Computed values

Within ωB97X-D3(BJ), the reactant complex of the gas-phase abstraction Cu(P(CH3)3)(acac) + NH2 → Cu(P(CH2)(CH3)2)(acac) + NH3 (doublet; acac: acetylacetonate) is found to have a length of the C–H bond that is cleaved in the reaction of 1.10 Å, a C-H MBO (bond broken on reaction) of 0.94, a r_N–H (bond formed during the reaction) of 2.89 Å and a N–H Mayer BO (bond made in the reaction) of 0.00.

The reaction O-H* + Sn(OMe)4 → O-Sn(OMe)3* + MeOH (first ligand exchange) on hydroxylated bixbyite In2O3(111) (3.4 bridging OH nm⁻²) (1.78 nm² cell) was studied in r²SCAN+rVV10 (remark: the saddle may be that of another motion), where its Bader charge on the reacting H atom in the transition state equals 0.62 e and its Bader charge on the reacting Sn atom in the transition state equals 2.53 e.

Within LDA on r²SCAN+rVV10 geometries, a short-circuited capacitor of tetragonal P4mm PbZr0.5Ti0.5O3(001) with TiC(001) electrodes (17 cation planes thick, ending in PbO, ordered alloy, rock-salt TiC strained to fit the film, abrupt single-domain model) (remark: not checked against measurements; the electrode is strained by up to 7.7%; a band edge is near the Fermi level in r2SCAN+rVV10, so carriers may spill into the film) is found to have an out-of-plane electric field in the film (negative when opposite to the polarization) of -3.8 MV/cm.

Mo on Al's site near the interface of amorphous Al2O3 on monolayer MoS2 (2.0 Å into the amorphous Al2O3 from interface 1, at a site bonded to 4 O, Fermi level at the VBM of monolayer MoS2, against bcc Mo and fcc Al) was studied in HSE06+D3(BJ) (remark: one site in one model; includes a wider rearrangement of the stack; the defect moves or rebonds away from this site; not converged with the cell's size; an unsure charge correction; a hybrid's energy for a metal is a doubtful reference; not checked against measurements), where its formation energy, charge state +3 equals 0.26 eV.

An O atom (bonded to 1 In and 2 Ga at 1.84 to 2.26 Å) in amorphous In-Ga oxide (In:Ga = 2:1) (defect-free, quenched sample 5) was studied in r²SCAN (remark: such values missed their lab check; a learned potential made the glass), where its ¹⁷O quadrupole coupling C_Q (eQV_zz/h) equals 4.20 MHz and its electric field gradient asymmetry parameter equals 0.74.

Within r²SCAN+rVV10, a C atom (in C4H12HfN2; bonded to 3 H and N; one of 4 alike) of the adsorbed product of the step O-H* + O-Hf(NMe2)3* → (O)2Hf(NMe2)2* + HNMe2 (earlier: Hf(NMe2)4 binds at O-H and loses NMe2 as HNMe2) on Ta2O5 (amorphous, 4.7 surface OH per nm²) (coverage 0.79 per nm²) (remark: one small patch, and a learned potential made the glass; the surface is metastable, as it has a lower form; the product may have lower forms) is found to have a shortest C-H bond distance of 1.09 Å, a longest C-H bond distance of 1.10 Å, a carbon–nitrogen bond length of 1.45 Å and a vertical offset Δz from the highest non-H atom of the pre-adsorption surface of 2.5 Å.

Within r²SCAN, heavily lead-doped β-Ga2O3 (C2/m) with dopants occupying 4.17% of the gallium sites (1.6×10²¹ atoms/cm³) (periodic array of neutral dopants, site beside 6 O, at the undoped r2SCAN lattice, site symmetry m, no spin-orbit coupling) (remark: not checked against measurements; another form is close in energy, and other methods may prefer it; its carriers are neither clearly free nor bound) is found to have a computed mean energy of the minority-spin in-gap impurity band above the valence band maximum of 2.88 eV, a computed lower edge of the spin-down (minority) in-gap impurity band relative to E_V of 2.35 eV, a computed minority-spin in-gap impurity band maximum above the valence band edge of 3.01 eV, an occupancy of the minority-spin in-gap impurity band of 2 %, a Pb character of the minority-spin in-gap impurity band of 36 % and a contribution of the atoms neighboring Pb to the minority-spin in-gap impurity band of 47 %.

Within HSE06 on r²SCAN+rVV10 geometries, an α-In2Se3-type monolayer of In2SeTe2 (Se-In-Te-In-Te from the bottom) (the polar form is the one with its fourfold metal below, in the reversed form with its fourfold metal above, on the polar form's lattice) (remark: not checked against measurements) is found to have an energy relative to the polar form of 16.40 meV per 5-atom cell and an electric potential of the vacuum above relative to the vacuum below of 1.382 V.

An O atom (bonded to 3 Ga; 3.48 Å from the defect) at an O vacancy holding two H (charge 0; as two H on metals; the missing O was bonded to 3 Ga; nearest metals Ga at 1.9 Å, Ga at 2.0 Å, Ga at 2.1 Å, Ga at 3.7 Å and Ga at 3.9 Å) in amorphous indium-gallium oxide (1:5 In:Ga) was studied in r²SCAN (remark: not checked against measurements; a learned potential made the glass; with the core hole its sign may differ), where its initial-state chemical shift of the O 1s binding energy from its mean in the defect-free film equals 0.11 eV and its O 1s binding energy shift in the initial-state approximation, relative to the same atom without the defect equals 0.13 eV.

Within HSE06, fluorine substituting for oxygen adjacent to lanthanum substituting for hafnium in ordered Hf0.5Zr0.5O2 [Pc] (polar orthorhombic phase, Hf and Zr in alternate (001) planes, charge +1, spin 1/2, on the O site with 1 Hf and 2 Zr at a mean 2.11 Å, about C1 symmetry, nucleus: Hf with 7 O at 2.02 to 2.27 Å, 2.1 Å from the atom with the most spin) (remark: a lower, rearranged state exists) is found to have a net unpaired spin inside the atomic Voronoi polyhedron of -0.013 electrons, a s-orbital spin population in the atom's PAW sphere of -0.001 electrons and an atomic d spin population ρ_d (PAW sphere) of -0.012 electrons.

Within HSE06 ΔSCF, an O atom (bonded to 1 Ga at 1.84 Å and 2 In at 2.11 to 2.26 Å; 1.5 Å from the defect's centre; 5.0 Å into the amorphous InGaZnO4 from the interface) at interstitial H (charge +1; 4.0 Å into the amorphous InGaZnO4 from the interface) in a stack of non-crystalline HfO2 layer over a non-crystalline InGaZnO4 underlayer (remark: atoms' shifts narrowly missed their lab check; one small model of the interface) is found to have a defect-induced shift in the O 1s binding energy of the same atom of 0.60 eV.

Within transition-state theory on RPBE with PBEsol's prefactor, a Mn adatom on Ir(110) (remark: the same calculation in r2SCAN+rVV10 missed its lab check on barriers) is found to have a site-to-site jump frequency per path along the second-easiest direction at 25 °C of 2.9e-07 s⁻¹, a site-to-site jump frequency per path along the second-easiest direction at 100 °C of 0.0020 s⁻¹, a site-to-site jump frequency per path along the second-easiest direction at 250 °C of 46 s⁻¹ and a site-to-site jump frequency per path along the second-easiest direction at 400 °C of 12000 s⁻¹.